We ran r2SCAN on HSE06 geometries on C on O's site next to Ti on Hf's site in HfO2 (Pca21) (charge -1, spin 1/2, on the O site with 3 Hf at a mean 2.10 Å, about C1 symmetry, nucleus: O with 3 Hf at 2.04 to 2.14 Å, 2.73 Å from the atom with the most spin) (remark: this charge is never the stable one; the electron may be partly the host's own) and found that its ¹⁷O CQ is 1.61 MHz and its Voronoi spin population of the atom is 0.041 electrons.

We ran r2SCAN on HSE06 geometries on Y(Al)–Zn(Al) in alpha-alumina (charge 0, spin 1/2, about C1 symmetry, nucleus: O with 4 Al at 1.86 to 2.00 Å, 2.48 Å from the atom with the most spin) (remark: the sign means little, as η is near 1) and found that its ¹⁷O CQ is 1.07 MHz.